Calculated properties

At the r2SCAN+rVV10 level, C18H11N3O2 (No. 1) shows an effective mass of electrons of 2.80 mₑ.

According to r2SCAN+rVV10, C13H11ClF3NO2 (No. 2) has an E_form of -0.40 eV per atom.

According to r2SCAN+rVV10, FeFr4Ga3S8 (No. 1) has an abs(m_spin) on Fe (SOC) of 3.61 μB.

At the DFT (r2SCAN) level, BMn3 (No. 63) shows a mean atomic volume of 10.8 Å^3/atom.

According to DFT (r2SCAN), Cr7Se8 (No. 12) has a R at λ = 450 nm of 20 %, a R at λ = 550 nm of 20 %, a R at λ = 633 nm of 28 % and a R at λ = 650 nm of 31 %.

At the DFT (r2SCAN) level, CaPd4In2Al (R-3m) shows a modulus of elasticity in shear of 30.7 GPa, an E of 80.9 GPa, a transverse contraction ratio of 0.32, a density of 8.32 g/cc, a hydrostatic bulk modulus of 56.2 GPa and a universal anisotropy index A^U of 1.9.

According to DFT (r2SCAN), CsGdO12P4 (No. 14) has an E_form of -2.66 eV per atom.

According to DFT (r2SCAN), TlSrGaF6 (P312) has an E(VB) − E(VB−1) of 1.43 eV.

At the DFT (r2SCAN) level, AsLaORh (No. 129) shows an EFG Vzz (As) of -4.00 ×10²¹ V/m², an As quadrupolar asymmetry parameter ηQ of 0.00, an As quadrupolar coupling constant CQ (absolute value) of 30.1 MHz, a frequency of the uppermost As NQR line of 15.0 MHz, an EFG Vzz (O) of 0.86 ×10²¹ V/m² and an O quadrupolar asymmetry parameter ηQ of 0.00.

According to DFT (r2SCAN), Cu2V3 (No. 139) has a worst-axis ρ0λ of 23.7 ×10⁻¹⁶ Ω m².

At the DFT (r2SCAN) level, HOTm (No. 216) shows an E(VB) − E(VB−1) of 2.47 eV.

At the DFT (r2SCAN) level, PdZn2 (No. 15) shows a CIELAB lightness L* of 83, a CIELAB a* of -3, a CIE b* of 10 and a CIE 1976 a,b chroma of 10.

At the DFT (r2SCAN) level, FeV5 (No. 65) shows a number of electrons in occupied 3d states per V atom of 4.0, a centre of gravity of the occupied V 3d states with respect to the Fermi energy of -1.54 eV, a number of electrons in occupied 3d states per Fe atom of 6.9 and a centre of gravity of the occupied Fe 3d states with respect to the Fermi energy of -2.17 eV.

At the DFT (r2SCAN) level, InGeIrO6 (P-31c) shows an abs(m_spin) on Ir (SOC) of 0.67 μB.

At the r2SCAN shifted to the HSE06 gap level, Y2Mo3O12 (C2/c) shows an E_onset (direct absorption, α = 1/μm) of 4.79 eV, a calculated optical absorption onset relative to Eg of 0.16 eV, an E_onset (direct absorption, α = 10/μm) of 4.95 eV, a direct contribution to the absorption coefficient at 589 nm of 0.00 per μm and a theoretical maximum power conversion efficiency of a 0.5 μm thick solar cell from direct absorption of 0.0 %.

According to DFT (r2SCAN), CO3S3Sc8 (No. 166) has a number of electrons in occupied 3p states per S atom of 4.7 and a centre of gravity of the occupied S 3p states with respect to the Fermi energy of -5.37 eV.

At the DFT (r2SCAN) level, ordered RhSn0.25Ge0.75 (No. 6) shows a D(EF) with spin-orbit interaction of 0.49 per eV per atom.

According to r2SCAN+U+rVV10, CrF6H8N2 (No. 164) has a calculated band-gap energy of 1.10 eV.

According to r2SCAN+rVV10, Bi5CuS8 (No. 216) has a B0 of 62 GPa.

According to DFT (r2SCAN), OSnTi3 (No. 221) has a reflectance dip wavelength of 440 nm and a R at the reflectance dip of 40 %.

At the DFT (r2SCAN) level, CoNiSc4 (No. 15) shows a Ni quadrupolar coupling constant CQ (absolute value) of 12.0 MHz and a frequency of the uppermost Ni NQR line of 6.64 MHz.

According to DFT (r2SCAN), Cd(HF2)2 (Fddd) has a number of electrons in occupied 4d states per Cd atom of 10, a band center ε_4d − E_VBM of occupied Cd states of -3.99 eV, a number of electrons in occupied 1s states per H atom of 0.3, a band center ε_1s − E_VBM of occupied H states of -5.36 eV, a number of electrons in occupied 2p states per F atom of 5.7 and a band center ε_2p − E_VBM of occupied F states of -1.53 eV.

According to DFT (r2SCAN), Mg2Mn12P7 (No. 174) has a mean Bader basin volume V_Bader of Mg of 5.8 Å^3, a mean Bader basin volume V_Bader of Mn of 11.3 Å^3 and a mean Bader basin volume V_Bader of P of 18.9 Å^3.

At the DFT (r2SCAN) level, LiMgPS4 (No. 82) shows a mean atomic volume of 22.8 Å^3/atom.